{"formula": "reaction NH3* + Cl* → NH2* + HCl* on Si-terminated Mo5Si3(110)", "xc": "harmonic transition-state theory on RPBE//rev-vdW-DF2", "log10 of the forward rate constant in s⁻¹ (200 °C, per site at unit coverages)": -1.5, "log10 of the forward rate constant in s⁻¹ (300 °C, per site at unit coverages)": 1.0, "log10 of the forward rate constant in s⁻¹ (400 °C, per site at unit coverages)": 2.7, "log10 of the backward rate constant in s⁻¹ (300 °C, per site at unit coverages)": 6.7}
{"formula": "amorphous InGaZnO4", "case": "Zn atom (neighbours O at 1.94, 1.98, 2.14 and 2.19 Å; nearest metal Ga at 2.70 Å; 6.2 Å from the defect) at an O vacancy holding one H (charge 0; as H on metal; the missing O was bonded to 1 In, 2 Ga and 1 Zn; nearest metals Ga at 1.8 Å, Zn at 2.1 Å, In at 2.3 Å, Ga at 2.4 Å and In at 3.3 Å)", "xc": "LAK on r2SCAN geometries", "remark": "not checked against measurements; a learned potential made the glass; it may ionize in a larger cell; the isotropic part lacks core polarization; this form is never the stable one in HSE06", "isotropic ⁶⁷Zn hyperfine coupling [MHz]": 142, "principal ⁶⁷Zn hyperfine value (smallest in size) [MHz]": 134, "principal ⁶⁷Zn hyperfine value (middle in size) [MHz]": 136, "principal ⁶⁷Zn hyperfine value (largest in size) [MHz]": 156}
{"formula": "α-cristobalite-type SiO2(101) with a surface OCH3 concentration of 4.9 × 10¹⁸ m⁻²", "case": "S atom (in C2H5S; bonded to C, and to C of the surface; accepting an H bond from O) of reacted EtSH (split into C3H8S (with CH3 from the slab, with no bond to the surface) and H (on O)), coverage 0.61 per nm²", "xc": "HSE06 ΔSCF on r2SCAN+rVV10 geometries", "remark": "not checked against measurements; other products may be lower", "core-level S 2p3/2 binding-energy shift (relative to S bonded to H and C in gaseous EtSH) [eV]": -1.06}
{"formula": "uncovered (110) face of molybdenum", "case": "band of the antisymmetric Mo-N stretch of NH2 bonded to two Mo (2 modes per cell) at the reacting site after the step N2H4 → NH2* + NH2* (N2H4 dissociates at its N-N bond), 1.1 nm² cell", "xc": "r2SCAN+rVV10", "remark": "not checked against measurements; the product may have lower forms", "infrared intensity (per cell, field normal to the surface) [km/mol]": 0.0}